DFT results

PBEsol run on HfN (hafnium nitride) (space group #225), randomly distributed F_N substitutional defects, concentration 6% on the nitrogen sublattice, 2.9 per 100 sites overall finished: minimum F–F nearest-neighbor distance = 2.17 Å, closest F···N contact = 2.37 Å, closest F···Hf contact = 2.02 Å, minimum N–N nearest-neighbor distance = 3.06 Å, closest N···Hf contact = 2.07 Å, minimum Hf–Hf nearest-neighbor distance = 2.92 Å